## La2In3N5 in Cmc21
r²SCAN results
volume: 17.0 Å^3/atom